Computed values

When Be2GeSiN4 in I-4 is calculated with HSE06 with spin-orbit coupling where it matters, over all directions, the conduction-band effective mass is 0.39 m_0.

When a substitutional As impurity at the Bi site (AsBi) in orthorhombic BiSbSe3 is calculated with the study of a defect in HSE06 (with r2SCAN+rVV10's lattice and size correction), the E_C − E_D (HSE06) is 1.12 eV and the deepest defect level from the nearest band edge (HSE06) is 0.32 eV.